## Ag-Ni-Au-Sn compound AgNi3AuSn (R3m, rhombohedral)
PBEsol+DMFT results
max. long-lived d moment (PM state): 0.294 μ_B
maximum equal-time d-shell moment: 1.003 μ_B
quasiparticle mass enhancement factor m*/mb: 2.004

## Hf-Zr-Zn compound HfZr4Zn (P4/mmm, tetragonal)
PBEsol results
elastic modulus C33: 128.2 GPa
elastic modulus C44: 47.68 GPa
unscreened plasma energy averaged over polarisation directions: 4.000 eV
intraband plasma energy for polarisation parallel to the basal plane: 4.411 eV
Drude ħω_p (c-axis component): 3.014 eV
ρ0λ averaged over transport directions: 11.23 10⁻¹⁶ Ω m²

## Mn-Co-Pt-Au compound MnCoPtAu (Pmmm, orthorhombic)
PET-OMat-S (machine-learned potential) results
remark: not the ground state
shear modulus (VRH average): 74.15 GPa
isotropic Young's modulus in the Voigt–Reuss–Hill (VRH) scheme: 190.6 GPa
highest Γ-point phonon frequency of the simulation cell: 235.7 cm^-1
ν_VRH: 0.285
longitudinal wave velocity of the polycrystalline aggregate: 4.138 km/s
isotropic aggregate VS: 2.268 km/s

## Sn3GeC2 (I-4m2)
PBEsol results
remark: doubtful: the cell and its end members may not have kept one structure
Ge2C–Sn2C mixing energy (I-4m2 endmembers as reference): 51.93 meV per atom

## K2AcLaS4 (P2/m)
r2SCAN+D3(BJ) results
hole effective mass (harmonic mean over directions): 0.818 m0

## Mo-Ni-Cu compound MoNiCu (I4mm, tetragonal)
PBEsol results
remark: without LO-TO splitting
highest Γ-point phonon frequency: 257 cm^-1

## Mn-Nb-Rh compound MnNb2Rh3 (P4/mmm, tetragonal)
PBEsol results
remark: not the ground state
density of states within about 0.2 eV of the Fermi energy: 0.931 states/eV per atom
spin polarization near EF: 20.77 %
shear modulus (VRH average): 84.25 GPa
isotropic Young's modulus in the Voigt–Reuss–Hill (VRH) scheme: 224.1 GPa
elastic modulus C11: 344.2 GPa
elastic modulus C12: 102.7 GPa

## In3BN4 (P-43m)
SOGGA results
ν_VRH: 0.305
longitudinal wave velocity of the polycrystalline aggregate: 6.368 km/s
isotropic aggregate VS: 3.372 km/s
Debye temperature derived from elastic moduli: 485.9 K

## Zn3HgTe4 (R3m)
AM05 results
remark: doubtful: it includes the strain energy of another functional's geometry
ΔHf: -0.34 eV per atom

## CoPt2Ni (P2/m)
EAM (force field) results
shear modulus (VRH average): 62.40 GPa
isotropic Young's modulus in the Voigt–Reuss–Hill (VRH) scheme: 171.2 GPa
ν_VRH: 0.371
longitudinal wave velocity of the polycrystalline aggregate: 4.302 km/s
isotropic aggregate VS: 1.946 km/s
Debye temperature derived from elastic moduli: 279.3 K

## Li-Ti-Rh-Pb compound LiTiRhPb (F-43m, cubic)
rMS-RPBEl results
ΔHf: -0.45 eV per atom

## Ti2AlC (titanium aluminum carbide) (R3m, rhombohedral)
OFR2 results
density of states within about 0.2 eV of the Fermi energy: 0.355 states/eV per atom
Fermi velocity averaged over the Fermi surface: 4.109 10⁵ m/s

## CaAuGe (calcium gold germanide) (P-6m2, hexagonal), on the lattice of BaAuGe
HSE06 results
computed electronic band gap: 0.00 eV

## Nb-Zr-Cu compound NbZrCu2 (P4mm, tetragonal)
HSE06 results
density of states within about 0.2 eV of the Fermi energy: 0.314 states/eV per atom
Fermi velocity averaged over the Fermi surface: 5.867 10⁵ m/s
shear modulus (VRH average): 54.42 GPa
isotropic Young's modulus in the Voigt–Reuss–Hill (VRH) scheme: 145.1 GPa
elastic modulus C11: 184.5 GPa
elastic modulus C12: 121.2 GPa

## Cl2 F2 Nb1 (P2/c, monoclinic), at 4.5 GPa
HSE06+D3(BJ) results
remark: without LO-TO splitting
highest Γ-point phonon frequency: 538 cm^-1

## Sc2ZrTiAu8 (I4/mmm)
PBEsol results
isotropic aggregate VS: 1.887 km/s
Debye temperature derived from elastic moduli: 243.1 K

## L12 TiPd3, +3% uniaxial strain along [111]
HSE06 results
density of states within about 0.2 eV of the Fermi energy: 0.313 states/eV per atom
Fermi velocity averaged over the Fermi surface: 3.097 10⁵ m/s
strain-induced change in total energy: 11.36 meV per atom
axial stress under uniaxial loading (tensile positive): 8.005 GPa

## Ag-La-Y compound AgLaY (Cmcm, orthorhombic), on the lattice of MgLaY
PBEsol results
remark: doubtful
unscreened plasma energy averaged over polarisation directions: 3.000 eV
ρ0λ averaged over transport directions: 16.23 10⁻¹⁶ Ω m²

## Ge1 Si3 Ta2 (C2, monoclinic)
MACE-MPA-0 (machine-learned potential) results
min. optical phonon freq. at Γ (imag. as negative): 119.5 cm^-1

## Sn2CP4 (Aea2)
PBEsol results
ΔHf: 0.42 eV per atom

## wurtzite BeO (P63mc), at 6 GPa
DD-r2SCANH results
computed electronic band gap: 11.82 eV
observed: BeO (P63mc) at ambient pressure: band gap = 10.5 eV

## Ce-Zn-Ga-Al compound CeZn2GaAl (Imm2, orthorhombic)
PBEsol+SOC results
density of states within about 0.2 eV of the Fermi energy: 2.066 states/eV per atom
maximum local spin moment: 0.546 μ_B
largest single-atom μ_orb (magnitude): 0.612 μ_B

## Al1 C3 N1 Sn3 (Pm, monoclinic)
PBEsol results
computed electronic band gap: 0.89 eV

## B1 Ga1 Li2 Te4 (I-4, tetragonal)
PBEsol results
hole effective mass (harmonic mean over directions): 0.327 m0
shear modulus (VRH average): 14.94 GPa
isotropic Young's modulus in the Voigt–Reuss–Hill (VRH) scheme: 39.22 GPa
elastic modulus C11: 52.81 GPa
elastic modulus C12: 20.52 GPa

## Ca-Pd-Cu compound Ca2PdCu (Fm-3m, cubic)
HSE06 results
density of states within about 0.2 eV of the Fermi energy: 0.328 states/eV per atom
Fermi velocity averaged over the Fermi surface: 8.547 10⁵ m/s
shear modulus (VRH average): 22.64 GPa
isotropic Young's modulus in the Voigt–Reuss–Hill (VRH) scheme: 58.02 GPa
elastic modulus C11: 74.98 GPa
elastic modulus C12: 28.85 GPa

## rock-salt indium(II) telluride, +1.5% shear strain between [001] and [110]
r2SCAN results
density of states within about 0.2 eV of the Fermi energy: 0.480 states/eV per atom
Fermi velocity averaged over the Fermi surface: 9.459 10⁵ m/s
strain-induced change in total energy: 0.356 meV per atom
shear stress τ: 0.239 GPa

## B1 Ba1 O3 P1 Sr2 (P63mc, hexagonal)
PBEsol results
shear modulus (VRH average): 34.65 GPa
isotropic Young's modulus in the Voigt–Reuss–Hill (VRH) scheme: 85.68 GPa
highest Γ-point phonon frequency of the simulation cell: 1233 cm^-1
Sr3BPO3–Ba3BPO3 mixing energy (P63/mmc endmembers as reference): -3.372 meV per atom
ν_VRH: 0.236
longitudinal wave velocity of the polycrystalline aggregate: 4.839 km/s

## La4RuZn (Cmmm)
HSE06 results
computed electronic band gap: 0.00 eV

## K6Zn3O (C2/m)
rev-vdW-DF2 results
remark: doubtful: it includes the strain energy of another functional's geometry
ΔHf: -0.29 eV per atom

## Ca-Ag-Al compound Ca2AgAl7 (P4mm, tetragonal)
PBEsol results
average volume per atom: 20.3 A^3/atom

## Al1 As2 In2 N1 (I-4m2, tetragonal)
HSE06 results
shear modulus (VRH average): 40.07 GPa
isotropic Young's modulus in the Voigt–Reuss–Hill (VRH) scheme: 103.6 GPa
elastic modulus C11: 150.3 GPa
elastic modulus C12: 38.09 GPa
elastic modulus C13: 64.98 GPa
elastic modulus C33: 113.2 GPa

## Al3 Ga4 N1 P6 (R3m, rhombohedral)
r2SCAN+D3(BJ) results
remark: doubtful: it includes the strain energy of another functional's geometry
ΔHf: -0.55 eV per atom